First-principles data

- α-cristobalite SiO2(101) with a single-silanol density of 4.9 nm⁻², band of the rock of CH3 bonded to C (mixed with the rock of CH2 bonded to C and Ru; the higher in wavenumber of 2 such; one mode per cell) at the reacting site after the step O-H* + Ru(EtCp)(dmpd) → O-Ru(dmpd)* + EtCpH (dmpd = 2,4-dimethylpentadienyl), cell covering 1.6 square nanometres: r2SCAN+rVV10 (remark: the product may have lower forms) share of the named motion in the band 31 %
- β-phase Si3N4 (0001) surface with areal densities of 6.0 NH2/nm² and 6.0 NH/nm², band of the symmetric Si-C stretch of CH3 bonded to Si (mixed with the Si-N stretch of N bonded to two C and Si; one mode per cell) at the reacting site after the step N-H* + SiMe2(NMe2)2 → N-SiMe2(NMe2)* + HNMe2, cell covering 1.5 square nanometres: r2SCAN+rVV10 (remark: the product may have lower forms) share of the named motion in the band 30 %
- bare Ru(0001), band of the skeletal bend at C bonded to O and Ru (mixed with the skeletal bend at Ru bonded to C and 9 Ru; 2 modes per cell) at the reacting site after the step CoCp(CO)2 → Co(C5H5)(CO)* + CO*, 1.0 nm² cell: r2SCAN+rVV10 (remark: the product may have lower forms) share of the named motion in the band 73 %
- a-InGaZnO4 (6.9 OH/nm²), band of the skeletal bend at N bonded to two C and Si (mixed with the torsion of CH3 bonded to C; skeletal bend at CH2 bonded to C and N; the lower in wavenumber of 2 such; one mode per cell) at the reacting site before the step O-H* + O-SiH2(NEt2)* → (O)2SiH2* + HNEt2 (earlier: SiH2(NEt2)2 binds at O-H and loses NEt2 as HNEt2), cell covering 1.2 square nanometres: r2SCAN+rVV10 (remark: one small patch, and a learned potential made the glass) share of the named motion in the band 29 %
- bare Mo(110), band of the twist of CH2 bonded to C and two Mo (mixed with the twist of CH2 bonded to C and three Mo; rock of CH2 bonded to C and two Mo; one mode per cell) at the reacting site after the step Et* → CH2=CH2* + H* (earlier: Et is adsorbed alone), 1.1 nm² cell: r2SCAN+rVV10 (remark: the product may have lower forms) share of the named motion in the band 33 %
- (2×1)-reconstructed Si(100) surface with each dimer atom capped by a single H, band of the bend of CH bonded to two C (mixed with the C-C stretch of CH bonded to two C; the 2nd highest in wavenumber of 7 such; one mode per cell) at the reacting site after the step Si-H* + CoCp2 → Si-C5H5* + CoH(C5H5), cell covering 1.2 square nanometres: r2SCAN+rVV10 (remark: the product may have lower forms) share of the named motion in the band 75 %
- hydroxylated α-Al2O3(0001) surface with 15.3 bridging OH groups per nm², band of the bend of OH bonded to two Al and Hf (the 3rd highest in wavenumber of 3 such; one mode per cell) at the reacting site after the step O-H* + O-HfCl3* → (O)2HfCl2* + HCl (earlier: HfCl4 binds at O-H and loses Cl as HCl), cell covering 1.4 square nanometres: r2SCAN+rVV10 (remark: the product may have lower forms) share of the named motion in the band 64 %